DFT results

compound & space group & case & functional & result \\
\hline
In3 Pt2 & C2/m & - & r2SCAN & average volume per atom 20.1 Å^3/atom \\
B1 Mo1 Ta1 & - & film with its surfaces parallel to the (001) planes, approximately 8 Å thick, indexed in the ordered unit cell, with Ni on the outermost Mo sites & PBEsol & D(E) averaged from about 0.2 eV below to about 0.2 eV above E$_{F}$ 0.851 states/eV per atom \\
FeCoPd2AsP & I212121 & - & PBEsol & B$_{0}$ 195 GPa \\
Hf1 N4 Sc4 & R-3m & - & HSE06 & D(E) averaged from about 0.4 eV below to about 0.4 eV above E$_{F}$ 0.295 states/eV per atom \\